At the r²SCAN+rVV10+SOC level, orthorhombic LaSeCl (Pmmn) shows an electron effective mass of 1.59 m0. According to HSE06, monoclinic Na2MoO2Te2 (C2/c) has an electron effective mass of 2.21 m0. According to LDA, orthorhombic ordered Mg0.5Cd0.25Zn0.25Se (Pmm2) has an electron effective mass of 0.13 m0. According to r2SCAN, monoclinic SnPb5S2Te4 (Cm) (remark: doubtful) has an electron effective mass of 0.22 m0. At the BEEF-vdW level, Ga3BP4 (R3m) shows an electron effective mass of 0.23 m0. At the rVV10 level, triclinic Al2SeSCl2 (P-1) (remark: doubtful) shows an electron effective mass of 0.46 m0. At the LDA level, rhombohedral ordered Mg0.75Hg0.25Se0.5Te0.5 (R3m) shows an electron effective mass of 0.07 m0. According to r2SCAN, orthorhombic ordered SrSe0.25Te0.75 (Cmmm) (remark: doubtful) has an electron effective mass of 0.36 m0.